formula & system & functional & remark & result \\
\hline
sapphire (Al2O3) & Ni at an interstitial site (Ni_i), neutral, 1e20 defects/cm³, averaged over directions & r2SCAN + T-matrix and Boltzmann transport & this method missed its lab check & lattice thermal conductivity at 300 K (with only the defect's force-constant change, as if it had no mass) 27.1 W/(m K) \\
3C-SiC & Co incorporated on the Si sublattice (Co_Si), neutral, 1 unpaired electron & r2SCAN + T-matrix and Boltzmann transport & this method missed its lab check; leaves out scattering by the defect's spin or reorientation; rough, as it's largely extrapolated to long waves; rough, as its spin state depends on the k-points; rough, as a distortion around the defect is nearly unstable & lattice thermal conductivity at 300 K (1e21 defects/cm³) 16.5 W/(m K) \\
c-In2O3 & Pb incorporated on the In sublattice (Pb_In), C2-symmetric In site, charge +1, no free-carrier scattering, 1e20 defects/cm³ & PBEsol (partly with r2SCAN force constants) + T-matrix and Boltzmann transport & the same calculation in r2SCAN missed its lab check on dopants that give free carriers; the defect's scattering is probably a little low & lattice thermal conductivity at 300 K (free paths limited by boundaries to 20 nm) 3.43 W/(m K); lattice thermal conductivity at 300 K (free paths limited by boundaries to 100 nm) 5.64 W/(m K); lattice thermal conductivity at 300 K (free paths limited by boundaries to 1000 nm) 9.39 W/(m K) \\